Simulation summary

| Formula | Space group | System | Method | Remark | Result |
|---|---|---|---|---|---|
| ScHfZr3C4Sb | P63mc | - | r²SCAN | - | net spin moment 0.00 μB/atom |
| Cs7AsTe2 | P63/mmc | - | HSE06 | - | calculated band gap 0.75 eV |
| ordered Ba0.5Sr1.5Ge | P21/m | - | r²SCAN | - | net spin moment 0.00 μB/atom |
| HgHfN2 | R-3m | - | r²SCAN+rVV10 | - | crystal density 11.38 g/cm^3; energy relative to the most stable decomposition products 280 meV per atom; cohesive energy per atom 5.12 eV per atom |
| UV2O7(SeO3) | P-1 | - | r²SCAN+rVV10 | - | calculated Eg^dir 2.19 eV; calculated E_gap with SO coupling 2.01 eV |
| CsK4NaIn2NHS5 | P1 | - | HSE06 | - | calculated Eg^dir 3.16 eV; calculated E_gap with SO coupling 3.11 eV |
| LiMgBN2 | I-4m2 | - | r²SCAN | - | net spin moment 0.00 μB/atom |
| La2Ta2O7Cl2 | C2/m | - | r²SCAN | - | net spin moment 0.00 μB/atom |
| CsBeSiH5 | P21/c | - | r²SCAN | - | ΔHf -0.20 eV per atom |
| VO(AsO4) | Cc | - | r²SCAN | - | ΔHf -1.86 eV per atom |
| MgAl2ZrN4 | P-3m1 | - | HSE06 | - | calculated Eg^dir 3.09 eV; calculated E_gap with SO coupling 2.43 eV |
| HfTaSe4(001) | P2/m | - | r²SCAN+D4 | - | electron work function 4.95 eV |
| LiReO4 | P-1 | - | r²SCAN | - | B0 36 GPa |
| Ni17CuSn4Te2Se2 | P4mm | - | r²SCAN | the magnetic order is undecided | maximum local magnetic moment 0.29 μB; magnetization 0.02 T; abs((N_↑ − N_↓)/(N_↑ + N_↓)) at EF 6 %; FM stabilisation energy against the most favourable competing order 0.0 meV per magnetic atom |
| KGaTe2 | I4/mcm | - | HSE06 | - | ΔHf -0.82 eV per atom |
| Y10Ge5Sb | Amm2 | nitrogen interstitial | r²SCAN | - | binding energy for single-N insertion 3.58 eV; change in cell volume induced by one extra nitrogen atom -5.0 Å³; Δμ_tot of the cell upon incorporation of a single N atom 0.00 μB |
| RbAg2NbS4 | I222 | - | r²SCAN+rVV10 | - | B0 28 GPa |
| Mg4MnNbN6(131) | C2 | - | r²SCAN | - | surface energy per unit area 1.06 J m-2 |
| La2Cu2Pb | Cmmm | - | r²SCAN | - | formation energy E_f of the most favorable swap defect between two different elements 0.95 eV |
| Cd3Sc2Ge3O12 | Ia-3d | - | r²SCAN | - | crystal density 5.73 g/cm^3; energy relative to the most stable decomposition products -22 meV per atom; cohesive energy per atom 5.08 eV per atom |
| Ti9W2O24 | C2 | - | r²SCAN+rVV10 | - | ΔHf -3.11 eV per atom |
| Zr2AlN | P63/mmc | - | r²SCAN | - | atomic volume 16.4 Å³/atom |
| ZrPtSn | F-43m | - | vdW-DF3-opt2 | - | crystal density 10.41 g/cm^3; energy relative to the most stable decomposition products -180 meV per atom |
| Pt3Ga2Si4(111) | P4/mbm | - | r²SCAN | - | electron work function 4.70 eV |
| NbMn6RuAs2 | P4mm | - | r²SCAN | the magnetic order is undecided | maximum local magnetic moment 3.87 μB; magnetization 0.05 T; abs((N_↑ − N_↓)/(N_↑ + N_↓)) at EF 12 %; FM stabilisation energy against the most favourable competing order -197 meV per magnetic atom |
| InGaW6Te6 | P-6 | - | r²SCAN | - | atomic volume 25.9 Å³/atom |
| zinc-blende BP | F-43m | - | RPA on RPBE's orbitals, for r²SCAN's lowest face | - | γ_RPA 2.30 J m-2 |
| K5Na24 | I-43m | - | r²SCAN | - | crystal density 0.98 g/cm^3; energy relative to the most stable decomposition products 15 meV per atom; cohesive energy per atom 1.02 eV per atom; electronic density of states at the Fermi level N(EF) 0.50 per eV per atom |
| YAgBr2Cl2 | Cmmm | - | HSEsol | - | calculated band gap 3.36 eV |
| Zr2GaN | P63/mmc | - | r²SCAN+rVV10 | - | crystal density 6.91 g/cm^3; cohesive energy per atom 6.26 eV per atom; electronic density of states at the Fermi level N(EF) 0.304 per eV per atom |
| CrSn6Ge6Te13 | P1 | - | PBEsol | - | net spin moment 0.15 μB/atom |
| V2W9Sn | I4/mmm | - | r²SCAN | - | atomic volume 16.2 Å³/atom |